Relaxed structures from a DFT study of these cases:
- an As dangling bond (backed by two Ga and one Al) with added H near the interface of Al2O3 on As-terminated GaAs(001)
- an As dangling bond (backed by two Ga and one Al) near the interface of Al2O3 on As-terminated GaAs(001)

They can include metastable forms and reference structures, such as a clean host or a free molecule. Learned potentials proposed many of the starting structures, and made any amorphous part.

A periodic cell (Al56As56Ga48H4O78, charge +1, net moment 1 μB), relaxed in r2SCAN:
242
Lattice="11.3358 0 0 0 11.3358 0 -0.0883 -0.3394 31.3893" pbc="T T T"
As 0.458 6.304 0.077
As 10.363 4.302 0.21
As 3.657 3.53 0.294
As 7.502 7.268 0.328
As 1.058 0.513 0.418
As 10.229 10.033 0.505
As 4.884 10.155 0.714
H 1.738 5.807 0.795
As 6.582 0.575 0.916
Ga 0.132 2.543 1.632
Ga 8.508 5.408 1.6
Ga 5.411 2.62 1.78
Ga 11.147 8.097 1.769
Ga 5.94 8.229 1.88
Ga 2.833 11.061 1.888
Ga 3.061 5.052 2.034
Ga 8.595 10.933 2.064
As 7.088 3.931 3.042
As 4.311 6.822 3.14
As 1.449 9.44 3.139
As 9.979 1.233 3.197
As 4.177 1.154 3.348
As 1.392 3.865 3.307
As 9.821 6.715 3.262
As 7.167 9.571 3.482
Ga 0.037 10.983 4.543
Ga 8.479 2.56 4.604
Ga 5.71 5.338 4.565
Ga 11.293 5.334 4.663
Ga 2.831 8.119 4.651
Ga 5.648 11.045 4.724
Ga 2.799 2.511 4.801
Ga 8.543 8.113 4.816
As 1.375 1.026 6.086
As 7.104 1.13 6.061
As 9.879 3.925 6.074
As 4.285 3.968 6.059
As 1.425 6.713 6.059
As 7.053 6.703 6.108
As 4.221 9.573 6.062
As 9.987 9.612 6.064
Ga 5.677 2.529 7.483
Ga 11.293 2.469 7.481
Ga 2.841 5.33 7.509
Ga 8.481 5.311 7.529
Ga 0.033 8.165 7.476
Ga 5.638 8.165 7.492
Ga 2.819 10.977 7.514
Ga 8.519 11.013 7.472
As 4.256 1.093 8.873
As 9.902 1.073 8.923
As 1.401 3.886 8.876
As 7.069 3.907 8.932
As 4.236 6.763 8.919
As 9.921 6.76 8.873
As 1.415 9.552 8.919
As 7.088 9.583 8.87
Ga 2.828 2.486 10.312
Ga 8.481 2.487 10.344
Ga -0.024 5.314 10.291
Ga 5.662 5.351 10.327
Ga 8.494 8.156 10.304
Ga -0.023 10.954 10.32
Ga 5.683 11.021 10.297
Ga 2.819 8.156 10.357
As 1.409 1.036 11.689
As 4.24 3.939 11.711
As 9.86 3.952 11.725
As 1.391 6.7 11.726
As 7.099 6.742 11.743
As 4.255 9.614 11.699
As 9.876 9.556 11.744
As 7.094 1.065 11.761
Ga 11.266 2.448 13.021
Ga 5.695 2.563 13.113
Ga 11.264 8.077 13.122
Ga 5.691 8.217 13.088
Ga 2.808 5.305 13.173
Ga 2.846 11.005 13.152
Ga 8.496 10.973 13.222
Ga 8.46 5.33 13.255
As 1.367 3.764 14.443
As 9.958 1.088 14.54
As 4.267 1.189 14.49
As 4.293 6.808 14.499
As 1.387 9.487 14.457
As 7.041 9.538 14.62
As 7.042 3.886 14.686
As 9.913 6.725 14.678
Ga 11.232 5.027 15.912
Ga 2.831 8.17 15.92
Ga 0.116 10.968 15.898
Ga 5.662 11.127 15.907
Ga 2.803 2.49 15.998
Ga 5.49 5.307 16.021
Ga 8.54 2.424 16.082
Ga 8.539 8.221 16.126
As 1.922 6.057 17.012
As 9.578 10.147 17.136
As 3.702 10.19 17.146
As 1.851 0.603 17.391
As 3.707 4.34 17.439
As 7.04 1.017 17.541
As 10.13 3.579 17.502
As 7.045 6.687 17.492
H 5.942 2.103 17.714
H 1.434 6.287 18.429
Al 8.692 5.204 18.568
Al 10.035 9.83 19.401
Al 4.237 10.247 19.491
O 9.729 6.107 19.669
Al 6.391 7.383 19.712
O 10.9 8.319 19.95
O 5.065 8.723 20.016
O 5.301 0.276 20.079
O 8.175 4.331 20.13
O 8.404 10.119 20.107
O 2.716 1.98 20.246
O 2.235 7.491 20.223
O 2.571 10.304 20.169
Al 7.262 0.116 20.257
Al 1.472 0.561 20.387
O 5.465 3.232 20.392
O 5.123 6.245 20.437
Al 1.19 9.066 20.384
O 0.054 10.644 20.405
O 8.251 1.589 20.541
Al 4.431 1.78 20.552
O 0.251 1.951 20.587
O 0.345 4.622 20.597
Al 3.939 7.54 20.699
Al 7.233 3.055 20.778
O 2.829 4.677 20.784
Al 1.534 5.908 20.753
O 7.739 7.732 20.783
Al 1.522 3.261 20.909
Al 9.878 4.747 20.896
Al 9.588 7.411 20.9
Al 4.58 4.681 21.096
Al 9.976 1.647 21.26
Al 7.865 9.231 21.84
O 9.691 3.257 22.042
O 9.735 6.045 22.149
O 9.599 8.893 22.138
O 7.19 10.911 22.096
O 1.064 9.051 22.163
O 1.761 0.609 22.267
O 4.383 1.69 22.326
O 3.762 7.703 22.436
Al 10.928 10.111 22.366
O 10.133 0.392 22.483
O 1.31 6.364 22.479
O 6.996 2.895 22.558
O 4.831 4.503 22.818
O 1.465 3.437 22.866
Al 3.39 0.388 23.008
Al 2.065 7.9 23.005
O 4.112 10.231 22.978
O 6.67 8.52 23.155
Al 4.928 8.802 23.259
Al 5.432 2.617 23.41
Al 8.554 3.05 23.379
Al 1.329 1.793 23.54
Al 7.487 0.22 23.725
Al 1.295 5.053 23.665
Al 9.523 5.93 23.867
O 8.617 1.542 24.21
O 11.182 10.309 24.181
O 5.99 0.938 24.339
O 8.472 4.504 24.32
O 8.745 7.384 24.445
Al 10.022 0.393 24.49
O 2.725 1.137 24.486
Al 4.593 5.058 24.542
O 2.759 5.603 24.541
O 8.633 10.41 24.546
O -0.057 1.783 24.575
O 11.087 5.369 24.63
O 2.044 8.448 24.675
Al 6.728 7.665 24.799
O 4.979 3.337 24.933
O 4.914 8.242 24.937
O 6.259 5.932 24.981
Al 9.108 8.886 25.321
Al 0.763 9.497 25.387
Al 7.469 4.877 25.774
Al 3.474 9.01 25.802
Al 5.597 0.381 25.973
O 4.237 10.606 25.966
Al 2.834 0.54 26.17
O 7.558 8.507 26.248
Al -0.043 1.972 26.336
Al 2.729 6.062 26.31
O 10.714 8.745 26.297
O 1.898 10.334 26.376
O 10.285 0.518 26.514
O 4.126 5.047 26.471
Al 10.812 5.146 26.459
O 8.938 5.585 26.567
Al 4.726 3.405 26.705
O 4.451 1.544 26.817
O 1.667 1.857 26.807
O 6.978 0.08 26.903
O 10.617 3.467 26.927
O 1.149 5.637 26.922
O 6.56 3.846 26.954
O 3.165 7.684 26.972
Al 7.694 8.383 27.968
Al 11.099 8.71 28.119
Al 10.305 0.316 28.289
Al 8.801 5.624 28.335
O 3.753 3.166 28.436
Al 1.715 2.358 28.538
O 10.536 5.527 28.51
O 7.419 6.718 28.503
Al 6.93 0.144 28.614
O 9.376 8.624 28.607
Al 4.444 1.407 28.71
Al 6.825 3.566 28.711
O 1.027 7.634 28.694
O 0.199 10.364 28.691
O 11.139 1.794 28.778
Al 1.035 5.752 28.838
Al 2.959 7.719 28.767
Al 10.548 3.557 28.902
O 8.527 3.973 28.912
O 5.139 -0.22 28.983
O 2.669 0.902 29.017
O 6.243 1.937 28.984
O 8.76 0.007 29.122
O 1.056 3.908 29.05
O 2.872 5.922 29.175
O 7.037 9.506 29.189
O 4.842 7.771 29.287
O 5.668 4.843 29.382
O 2.964 9.438 29.38
Al 3.904 4.507 29.636
Al 1.779 10.769 29.568
Al 6.094 6.551 29.747
Al 4.811 9.54 29.701
Al 8.717 9.702 29.971
H 6.847 0.463 30.851

A periodic cell (Al56As56Ga48H4O78, charge +2), relaxed in r2SCAN:
242
Lattice="11.3358 0 0 0 11.3358 0 -0.0883 -0.3394 31.3893" pbc="T T T"
As 0.465 6.306 0.085
As 10.34 4.319 0.215
As 3.633 3.521 0.293
As 7.529 7.348 0.327
As 0.866 0.423 0.381
As 10.302 10.048 0.555
As 4.831 10.162 0.726
H 1.743 5.783 0.779
As 6.549 0.571 0.923
Ga 8.503 5.45 1.605
Ga 0.017 2.566 1.696
Ga 5.382 2.624 1.787
Ga 11.221 8.056 1.832
Ga 5.918 8.242 1.888
Ga 2.745 11.02 1.902
Ga 3.04 5.035 2.043
Ga 8.575 10.962 2.099
As 7.065 3.955 3.026
As 4.294 6.816 3.132
As 1.43 9.433 3.205
As 4.112 1.153 3.325
As 9.94 1.237 3.251
As 1.364 3.86 3.316
As 9.804 6.732 3.28
As 7.149 9.577 3.489
Ga 8.428 2.593 4.627
Ga 5.689 5.341 4.574
Ga 0.008 10.985 4.599
Ga 11.272 5.336 4.681
Ga 2.841 8.102 4.684
Ga 5.609 11.055 4.714
Ga 2.772 2.51 4.814
Ga 8.518 8.12 4.838
As 1.357 1.033 6.108
As 7.062 1.139 6.057
As 9.854 3.933 6.084
As 4.262 3.971 6.059
As 1.407 6.711 6.069
As 7.029 6.704 6.115
As 4.212 9.578 6.071
As 9.955 9.612 6.09
Ga 5.648 2.536 7.497
Ga 11.269 2.475 7.5
Ga 2.823 5.329 7.524
Ga 8.459 5.318 7.545
Ga 0.015 8.164 7.495
Ga 5.623 8.168 7.508
Ga 2.803 10.978 7.532
Ga 8.484 11.025 7.484
As 4.238 1.097 8.882
As 9.875 1.078 8.928
As 1.381 3.889 8.885
As 7.048 3.909 8.937
As 4.217 6.765 8.923
As 9.902 6.762 8.882
As 1.399 9.552 8.926
As 7.067 9.588 8.879
Ga 2.809 2.488 10.324
Ga 11.294 5.317 10.304
Ga 5.644 5.355 10.336
Ga 8.478 8.162 10.315
Ga 5.664 11.026 10.311
Ga 11.293 10.957 10.326
Ga 8.459 2.492 10.355
Ga 2.803 8.157 10.369
As 1.39 1.037 11.691
As 4.224 3.942 11.714
As 9.842 3.954 11.729
As 1.377 6.701 11.732
As 7.083 6.744 11.745
As 4.238 9.616 11.704
As 9.862 9.559 11.748
As 7.078 1.067 11.767
Ga 11.25 2.451 13.026
Ga 5.68 2.566 13.12
Ga 11.251 8.08 13.128
Ga 5.676 8.22 13.094
Ga 2.796 5.307 13.181
Ga 2.829 11.007 13.159
Ga 8.483 10.975 13.229
Ga 8.444 5.333 13.262
As 1.356 3.763 14.443
As 9.947 1.089 14.541
As 4.253 1.191 14.492
As 4.282 6.81 14.501
As 1.375 9.488 14.459
As 7.03 9.538 14.621
As 7.03 3.887 14.687
As 9.902 6.726 14.678
Ga 11.223 5.028 15.911
Ga 2.82 8.171 15.922
Ga 0.105 10.969 15.9
Ga 5.653 11.129 15.905
Ga 2.792 2.492 16.002
Ga 5.48 5.309 16.024
Ga 8.53 2.425 16.083
Ga 8.531 8.221 16.127
As 1.909 6.06 17.01
As 9.566 10.149 17.133
As 3.695 10.189 17.141
As 1.843 0.601 17.392
As 3.695 4.344 17.44
As 7.033 1.017 17.537
As 10.128 3.574 17.497
As 7.044 6.684 17.487
H 5.935 2.102 17.714
H 1.416 6.293 18.425
Al 8.694 5.202 18.561
Al 10.043 9.827 19.393
Al 4.246 10.241 19.482
O 9.736 6.106 19.658
Al 6.402 7.38 19.709
O 10.911 8.317 19.943
O 5.076 8.718 20.011
O 5.309 0.268 20.073
O 8.181 4.33 20.124
O 8.415 10.117 20.106
Al 7.269 0.112 20.25
O 2.728 1.978 20.237
O 2.247 7.49 20.216
O 2.582 10.301 20.163
Al 1.483 0.559 20.371
O 5.474 3.226 20.385
O 5.137 6.239 20.434
Al 1.202 9.063 20.374
O 0.063 10.641 20.399
O 8.26 1.585 20.532
Al 4.441 1.773 20.544
O 0.262 1.949 20.577
O 0.355 4.622 20.586
Al 1.544 5.907 20.741
Al 3.952 7.533 20.69
Al 7.242 3.05 20.768
O 2.839 4.677 20.775
O 7.75 7.73 20.778
Al 1.534 3.26 20.891
Al 9.888 4.745 20.883
Al 9.598 7.409 20.89
Al 4.59 4.676 21.088
Al 9.986 1.646 21.246
Al 7.878 9.229 21.832
O 9.701 3.255 22.031
O 9.746 6.042 22.138
O 9.611 8.889 22.135
O 7.196 10.907 22.091
O 1.077 9.05 22.154
O 1.774 0.602 22.255
O 4.398 1.676 22.32
Al 10.941 10.11 22.348
O 3.778 7.695 22.429
O 10.144 0.393 22.474
O 7.004 2.887 22.549
O 1.323 6.364 22.47
O 4.839 4.489 22.814
O 1.481 3.436 22.851
Al 3.399 0.378 22.998
Al 2.08 7.9 22.991
O 4.11 10.216 23.009
O 6.687 8.516 23.155
Al 4.945 8.791 23.254
Al 5.442 2.611 23.401
Al 8.564 3.046 23.365
Al 1.345 1.792 23.517
Al 1.307 5.049 23.646
Al 7.497 0.218 23.716
Al 9.53 5.923 23.852
O 8.628 1.541 24.202
O 11.196 10.312 24.168
O 6.002 0.929 24.345
O 8.482 4.496 24.315
O 8.751 7.372 24.445
Al 10.036 0.396 24.461
O 2.734 1.135 24.477
Al 4.605 5.047 24.533
O 2.771 5.591 24.532
O 8.646 10.412 24.54
O -0.039 1.787 24.556
O 11.098 5.362 24.617
O 2.06 8.439 24.667
Al 6.745 7.656 24.797
O 5.003 3.33 24.933
O 4.933 8.23 24.935
O 6.268 5.923 24.983
Al 9.12 8.884 25.302
Al 0.78 9.495 25.365
Al 7.476 4.863 25.767
Al 3.494 8.997 25.787
Al 5.611 0.368 25.975
O 4.247 10.595 25.975
Al 2.845 0.527 26.151
Al -0.016 1.975 26.308
Al 2.737 6.054 26.293
O 7.582 8.506 26.253
O 10.728 8.738 26.276
Al 10.822 5.138 26.434
O 1.901 10.328 26.374
O 10.301 0.533 26.501
O 4.125 5.031 26.476
O 8.95 5.568 26.564
Al 4.737 3.394 26.699
O 4.459 1.532 26.827
O 1.684 1.836 26.82
O 6.986 0.069 26.919
O 10.644 3.462 26.925
O 1.155 5.634 26.914
O 6.565 3.846 26.968
O 3.177 7.673 26.964
Al 7.725 8.395 27.973
Al 11.121 8.702 28.08
Al 10.324 0.339 28.263
Al 8.812 5.615 28.326
O 3.761 3.154 28.448
Al 1.723 2.355 28.545
O 10.545 5.518 28.519
O 7.444 6.728 28.509
Al 6.942 0.137 28.628
O 9.415 8.621 28.615
Al 4.449 1.397 28.716
Al 6.831 3.562 28.721
O 1.037 7.628 28.683
O 0.193 10.36 28.663
O 11.159 1.798 28.795
Al 1.044 5.747 28.816
Al 2.964 7.709 28.751
Al 10.562 3.558 28.884
O 8.536 3.967 28.915
O 5.144 -0.234 28.994
O 6.249 1.93 29.002
O 8.796 0.038 29.127
O 2.661 0.901 29.083
O 1.068 3.91 29.058
O 2.88 5.922 29.183
O 7.109 9.528 29.215
O 4.854 7.785 29.289
O 5.68 4.854 29.415
O 2.948 9.429 29.375
Al 1.756 10.748 29.534
Al 3.91 4.504 29.633
Al 6.116 6.57 29.738
Al 4.771 9.545 29.716
Al 8.8 9.74 29.936
H 6.808 0.45 30.857

A periodic cell (Al56As56Ga48H4O78), relaxed in r2SCAN:
242
Lattice="11.3358 0 0 0 11.3358 0 -0.0883 -0.3394 31.3893" pbc="T T T"
As 0.446 6.304 0.068
As 10.378 4.288 0.2
As 3.665 3.53 0.298
As 7.491 7.22 0.322
As 1.153 0.538 0.433
As 10.19 10.016 0.464
As 4.93 10.149 0.702
H 1.751 5.832 0.79
As 6.617 0.576 0.903
Ga 0.232 2.535 1.567
Ga 8.513 5.378 1.591
Ga 11.097 8.113 1.728
Ga 5.433 2.615 1.764
Ga 5.965 8.223 1.873
Ga 2.9 11.095 1.857
Ga 3.065 5.091 2.003
Ga 8.619 10.918 2.035
As 7.106 3.914 3.049
As 4.335 6.83 3.146
As 1.471 9.446 3.086
As 10.019 1.237 3.151
As 1.419 3.876 3.293
As 9.833 6.698 3.253
As 4.222 1.157 3.359
As 7.186 9.571 3.477
Ga 0.064 10.984 4.495
Ga 8.518 2.537 4.58
Ga 5.73 5.338 4.556
Ga 2.833 8.133 4.624
Ga 11.314 5.328 4.651
Ga 5.676 11.041 4.727
Ga 2.82 2.518 4.783
Ga 8.564 8.109 4.8
As 10.016 9.614 6.044
As 1.394 1.025 6.067
As 7.138 1.125 6.061
As 9.897 3.918 6.066
As 4.306 3.968 6.057
As 1.442 6.717 6.05
As 7.074 6.703 6.105
As 4.232 9.571 6.056
Ga 5.701 2.526 7.471
Ga 11.313 2.464 7.465
Ga 2.859 5.333 7.496
Ga 8.501 5.308 7.517
Ga 0.051 8.167 7.461
Ga 5.653 8.164 7.479
Ga 2.834 10.98 7.499
Ga 8.547 11.005 7.46
As 4.274 1.094 8.868
As 9.924 1.07 8.921
As 1.418 3.885 8.87
As 7.087 3.906 8.93
As 4.252 6.763 8.917
As 9.938 6.762 8.869
As 1.43 9.555 8.915
As 7.106 9.581 8.865
Ga 2.844 2.487 10.303
Ga 8.499 2.485 10.335
Ga -0.008 5.314 10.281
Ga 5.677 5.35 10.321
Ga 2.833 8.158 10.348
Ga 8.509 8.153 10.296
Ga -0.006 10.953 10.316
Ga 5.699 11.02 10.286
As 1.424 1.037 11.688
As 4.254 3.94 11.711
As 9.875 3.952 11.723
As 1.404 6.701 11.724
As 7.113 6.741 11.743
As 4.27 9.615 11.697
As 9.889 9.556 11.744
As 7.109 1.065 11.758
Ga 11.279 2.448 13.018
Ga 5.708 2.562 13.11
Ga 11.276 8.076 13.119
Ga 5.703 8.217 13.085
Ga 2.86 11.005 13.148
Ga 2.819 5.306 13.169
Ga 8.508 10.973 13.219
Ga 8.473 5.329 13.251
As 1.375 3.766 14.445
As 9.968 1.089 14.54
As 4.279 1.188 14.492
As 4.303 6.81 14.5
As 1.397 9.489 14.457
As 7.05 9.539 14.622
As 7.053 3.887 14.687
As 9.923 6.726 14.681
Ga 11.241 5.029 15.915
Ga 2.841 8.172 15.92
Ga 0.125 10.97 15.898
Ga 5.671 11.127 15.911
Ga 2.813 2.49 15.995
Ga 5.499 5.307 16.021
Ga 8.548 2.424 16.083
Ga 8.546 8.223 16.128
As 1.934 6.056 17.014
As 9.588 10.147 17.141
As 3.708 10.192 17.153
As 1.859 0.606 17.392
As 3.717 4.338 17.441
As 7.047 1.018 17.546
As 10.131 3.585 17.507
As 7.046 6.691 17.5
H 5.949 2.104 17.717
H 1.45 6.285 18.433
Al 8.69 5.205 18.576
Al 10.027 9.832 19.409
Al 4.228 10.251 19.502
O 9.724 6.107 19.68
Al 6.381 7.385 19.718
O 10.89 8.32 19.957
O 5.055 8.725 20.023
O 5.293 0.281 20.085
O 8.169 4.331 20.136
O 8.394 10.12 20.109
O 2.223 7.49 20.23
O 2.561 10.304 20.177
Al 7.255 0.118 20.266
O 2.705 1.98 20.257
Al 1.462 0.561 20.406
O 5.458 3.235 20.399
O 5.11 6.248 20.441
Al 1.178 9.067 20.393
O 0.047 10.645 20.41
O 8.242 1.592 20.55
Al 4.421 1.783 20.562
O 0.24 1.951 20.598
O 0.336 4.621 20.61
Al 3.927 7.544 20.707
Al 7.225 3.057 20.79
O 2.819 4.675 20.794
Al 1.525 5.906 20.766
O 7.729 7.733 20.789
Al 1.512 3.259 20.929
Al 9.869 4.748 20.91
Al 9.579 7.413 20.91
Al 4.571 4.684 21.104
Al 9.967 1.647 21.274
Al 7.853 9.23 21.85
O 9.68 3.258 22.053
O 9.588 8.894 22.141
O 7.184 10.913 22.101
O 9.724 6.047 22.159
O 1.05 9.05 22.171
O 1.749 0.614 22.281
O 4.37 1.7 22.334
O 3.746 7.708 22.442
Al 10.916 10.111 22.383
O 10.122 0.391 22.491
O 1.298 6.362 22.489
O 6.988 2.898 22.567
O 4.825 4.514 22.824
O 1.452 3.437 22.882
Al 3.381 0.394 23.021
Al 2.05 7.898 23.018
O 4.113 10.243 22.951
O 6.652 8.522 23.155
Al 4.911 8.81 23.264
Al 5.424 2.617 23.421
Al 8.546 3.05 23.393
Al 1.316 1.792 23.567
Al 7.48 0.219 23.734
Al 1.282 5.055 23.684
Al 9.513 5.934 23.881
O 8.607 1.541 24.219
O 11.171 10.309 24.192
O 5.979 0.942 24.337
O 8.46 4.508 24.326
O 8.736 7.391 24.444
Al 10.011 0.391 24.522
O 2.717 1.135 24.498
O 2.748 5.611 24.549
O 11.262 1.781 24.596
Al 4.58 5.063 24.551
O 11.075 5.376 24.64
O 8.622 10.406 24.551
O 2.029 8.453 24.682
Al 6.709 7.67 24.802
O 4.958 3.34 24.934
O 4.896 8.251 24.939
O 6.248 5.938 24.98
Al 9.095 8.884 25.338
Al 0.747 9.497 25.405
Al 7.459 4.887 25.782
Al 3.454 9.02 25.817
Al 5.584 0.388 25.974
O 4.227 10.613 25.963
Al 2.822 0.549 26.194
O 7.535 8.507 26.243
Al 2.721 6.065 26.327
O 10.7 8.746 26.309
Al -0.067 1.969 26.369
O 1.893 10.335 26.378
O 10.267 0.501 26.519
O 4.124 5.055 26.47
Al 10.8 5.154 26.479
O 8.924 5.6 26.57
Al 4.716 3.41 26.711
O 4.446 1.553 26.814
O 1.655 1.878 26.793
O 6.972 0.087 26.891
O 10.587 3.473 26.924
O 6.553 3.842 26.944
O 1.141 5.636 26.925
O 3.153 7.689 26.978
Al 7.665 8.368 27.964
Al 11.077 8.71 28.148
Al 10.287 0.293 28.305
Al 8.789 5.633 28.344
O 3.732 3.169 28.433
Al 1.721 2.365 28.529
O 10.526 5.534 28.499
O 7.391 6.706 28.497
Al 6.92 0.147 28.605
O 9.342 8.616 28.598
Al 4.436 1.409 28.71
O 11.119 1.789 28.743
Al 6.818 3.567 28.705
O 1.016 7.635 28.699
O 0.196 10.362 28.702
Al 2.951 7.722 28.779
Al 10.533 3.553 28.909
O 8.517 3.976 28.907
Al 1.023 5.753 28.854
O 5.133 -0.213 28.976
O 2.668 0.889 28.952
O 6.237 1.94 28.97
O 1.04 3.903 29.041
O 8.731 -0.021 29.117
O 2.861 5.917 29.166
O 6.982 9.487 29.166
O 4.827 7.757 29.286
O 5.653 4.831 29.357
O 2.97 9.44 29.382
Al 3.895 4.506 29.646
Al 1.79 10.78 29.593
Al 4.832 9.533 29.689
Al 6.071 6.533 29.756
Al 8.649 9.666 29.995
H 6.889 0.481 30.843

A periodic cell (Al56As56Ga48H4O78, charge +2), relaxed in HSE06:
242
Lattice="11.3358 0 0 0 11.3358 0 -0.0883 -0.3394 31.3893" pbc="T T T"
As 0.469 6.295 0.068
As 10.343 4.325 0.197
As 3.628 3.523 0.282
As 7.553 7.381 0.31
As 0.861 0.417 0.376
As 10.315 10.058 0.546
H 1.745 5.75 0.728
As 4.838 10.168 0.723
As 6.548 0.566 0.915
Ga 8.506 5.463 1.583
Ga 0.024 2.573 1.677
Ga 5.388 2.629 1.771
Ga 11.229 8.053 1.811
Ga 5.929 8.245 1.876
Ga 2.748 11.021 1.896
Ga 3.067 5.032 2.051
Ga 8.58 10.964 2.09
As 7.072 3.963 3.007
As 4.307 6.826 3.127
As 9.95 1.243 3.236
As 1.431 9.432 3.191
As 4.117 1.158 3.31
As 1.369 3.863 3.304
As 9.809 6.734 3.264
As 7.154 9.583 3.48
Ga 8.434 2.599 4.612
Ga 5.699 5.345 4.566
Ga 0.013 10.988 4.586
Ga 11.277 5.34 4.67
Ga 2.846 8.109 4.678
Ga 5.612 11.062 4.704
Ga 2.775 2.512 4.807
Ga 8.525 8.123 4.829
As 7.069 1.145 6.046
As 4.268 3.974 6.049
As 1.362 1.033 6.101
As 9.861 3.936 6.075
As 1.413 6.714 6.061
As 7.038 6.706 6.109
As 4.218 9.584 6.065
As 9.962 9.617 6.082
Ga 5.654 2.539 7.491
Ga 11.274 2.478 7.495
Ga 2.829 5.331 7.519
Ga 8.466 5.32 7.542
Ga 0.021 8.168 7.49
Ga 5.63 8.172 7.504
Ga 2.809 10.981 7.529
Ga 8.489 11.029 7.478
As 4.244 1.1 8.879
As 9.881 1.081 8.926
As 1.387 3.891 8.882
As 7.054 3.912 8.935
As 4.223 6.768 8.921
As 9.91 6.765 8.88
As 1.405 9.556 8.925
As 7.073 9.592 8.877
Ga 2.815 2.491 10.325
Ga 11.301 5.32 10.305
Ga 5.65 5.358 10.337
Ga 8.485 8.165 10.314
Ga 5.67 11.029 10.312
Ga 11.298 10.96 10.328
Ga 8.465 2.495 10.358
Ga 2.808 8.159 10.371
As 1.396 1.04 11.695
As 4.229 3.944 11.717
As 9.847 3.959 11.733
As 1.383 6.703 11.736
As 7.092 6.746 11.746
As 4.242 9.62 11.708
As 7.084 1.068 11.773
As 9.866 9.564 11.751
Ga 11.255 2.454 13.031
Ga 5.685 2.568 13.126
Ga 11.255 8.082 13.132
Ga 5.686 8.224 13.093
Ga 2.803 5.309 13.188
Ga 2.834 11.011 13.168
Ga 8.489 10.978 13.24
Ga 8.449 5.335 13.271
As 4.257 1.194 14.503
As 1.36 3.767 14.452
As 4.293 6.813 14.501
As 1.378 9.491 14.467
As 9.954 1.092 14.554
As 7.035 9.539 14.631
As 7.037 3.886 14.698
As 9.905 6.732 14.688
Ga 11.224 5.033 15.919
Ga 2.827 8.168 15.919
Ga 0.106 10.966 15.915
Ga 5.658 11.129 15.916
Ga 2.794 2.495 16.011
Ga 5.488 5.312 16.026
Ga 8.537 2.424 16.102
Ga 8.536 8.226 16.142
As 1.924 6.06 17.001
As 3.685 10.198 17.14
As 9.54 10.182 17.14
As 1.855 0.596 17.402
As 3.693 4.358 17.437
As 10.139 3.576 17.513
As 7.05 6.68 17.495
As 7.03 1.018 17.555
H 5.933 2.103 17.731
H 1.457 6.328 18.414
Al 8.698 5.199 18.569
Al 10.035 9.829 19.398
Al 4.236 10.238 19.482
O 9.733 6.105 19.67
Al 6.392 7.376 19.715
O 10.899 8.322 19.94
O 5.059 8.709 20.001
O 5.3 0.263 20.077
O 8.184 4.326 20.129
O 8.407 10.117 20.11
Al 7.269 0.115 20.247
O 2.726 1.974 20.248
O 2.234 7.478 20.23
O 2.572 10.289 20.164
Al 1.482 0.553 20.38
O 5.473 3.222 20.395
O 5.127 6.236 20.445
Al 1.19 9.058 20.381
O 0.059 10.637 20.408
O 8.262 1.584 20.538
Al 4.44 1.769 20.553
O 0.263 1.943 20.587
O 0.356 4.619 20.598
Al 3.942 7.53 20.692
Al 7.245 3.048 20.772
O 2.838 4.667 20.79
Al 1.546 5.896 20.765
O 7.74 7.733 20.781
Al 1.531 3.253 20.904
Al 9.886 4.746 20.889
Al 9.588 7.41 20.894
Al 4.588 4.67 21.098
Al 9.986 1.645 21.253
Al 7.874 9.234 21.828
O 9.698 3.254 22.032
O 9.742 6.042 22.144
O 9.602 8.888 22.131
O 7.194 10.908 22.089
O 1.065 9.041 22.158
O 1.778 0.601 22.26
O 4.399 1.675 22.327
Al 10.933 10.105 22.344
O 3.776 7.704 22.429
O 10.145 0.39 22.476
O 7.004 2.886 22.55
O 1.326 6.36 22.485
O 4.837 4.479 22.822
O 1.473 3.432 22.861
Al 3.401 0.38 23.006
Al 2.08 7.901 22.991
O 4.1 10.216 23.024
O 6.682 8.521 23.157
Al 4.942 8.796 23.259
Al 5.443 2.616 23.401
Al 8.561 3.046 23.363
Al 1.343 1.786 23.518
Al 7.498 0.22 23.712
Al 1.306 5.044 23.656
Al 9.527 5.92 23.858
O 8.631 1.54 24.194
O 11.185 10.301 24.165
O 6.005 0.926 24.344
O 8.477 4.494 24.312
Al 10.034 0.392 24.449
O 8.753 7.372 24.445
O 2.731 1.139 24.479
Al 4.607 5.041 24.541
O 2.771 5.581 24.536
O 8.645 10.415 24.537
O -0.038 1.773 24.558
O 11.094 5.355 24.621
O 2.058 8.438 24.664
Al 6.747 7.661 24.795
O 5.024 3.33 24.938
O 4.935 8.237 24.937
O 6.268 5.928 24.981
Al 9.123 8.887 25.293
Al 0.778 9.493 25.358
Al 7.472 4.866 25.761
Al 3.49 9 25.779
Al 5.605 0.369 25.971
O 4.241 10.599 25.975
Al 2.844 0.524 26.148
O 7.591 8.508 26.247
Al -0.018 1.964 26.306
Al 2.739 6.051 26.292
O 10.73 8.742 26.273
Al 10.824 5.129 26.437
O 1.904 10.324 26.361
O 10.299 0.532 26.507
O 4.128 5.029 26.465
O 8.952 5.556 26.555
Al 4.746 3.396 26.703
O 4.455 1.532 26.821
O 1.677 1.822 26.824
O 6.974 0.068 26.916
O 10.651 3.453 26.926
O 1.157 5.63 26.91
O 6.567 3.857 26.972
O 3.177 7.673 26.957
Al 7.738 8.399 27.966
Al 11.126 8.707 28.073
Al 10.323 0.337 28.264
Al 8.81 5.606 28.313
O 3.8 3.162 28.439
Al 1.694 2.336 28.546
O 10.545 5.511 28.502
O 7.456 6.733 28.501
Al 6.94 0.134 28.62
O 9.423 8.628 28.611
Al 4.455 1.404 28.706
Al 6.828 3.566 28.721
O 1.038 7.628 28.673
Al 2.963 7.709 28.742
O 0.197 10.362 28.661
O 11.156 1.796 28.801
Al 1.047 5.745 28.805
Al 10.565 3.562 28.877
O 8.533 3.969 28.915
O 5.144 -0.228 28.998
O 6.256 1.93 28.995
O 8.796 0.038 29.123
O 2.663 0.91 29.085
O 1.073 3.905 29.05
O 2.882 5.922 29.173
O 7.116 9.531 29.201
O 4.853 7.791 29.289
O 5.69 4.866 29.425
O 2.946 9.429 29.372
Al 1.76 10.751 29.53
Al 3.92 4.509 29.622
Al 6.126 6.585 29.732
Al 4.764 9.549 29.712
Al 8.8 9.742 29.929
H 6.802 0.456 30.851
